Simulation summary

crystal	space group	system	theory	remark	result
SrLaF5	C2/c	-	PET-MAD-S 1.6 (machine-learned potential)	-	min. optical phonon freq. at Γ (imag. as negative) -58.04 cm-1
ordered GeZnSe0.5Te1.5	P3m1, #156	-	r2SCAN+rVV10	-	formation energy from the elements -0.13 eV atom⁻¹
NiCr2SnO6	R3, #146	biaxially strained by +1.5% in the (11-20) plane	PBEsol	-	max. atomic spin moment ms 2.806 Bohr magnetons; E_strain 4.160 meV/atom; average in-plane normal stress (+ tensile, − compressive) 4.520 GPa
K2CdSnI6	R3, #146	-	DD-RSH-CAM	-	calculated lowest direct band-gap energy E_dir 2.795 eV
CaSn2Te3	Immm, #71	-	PBEsol	-	B0 45 GPa
CBrN	P4/nmm, #129	at 0.5 gigapascals	PBEsol+D3(BJ)	-	V/N 20.0 Å³/atom
FeCo5	Cmmm, #65	-	mBEEF	doubtful: it includes the strain energy of another functional's geometry	formation energy from the elements -0.10 eV atom⁻¹
RuIr	P-3m1	-1% biaxial strain in the (0001) plane	PBEsol	-	V/N 13.5 Å³/atom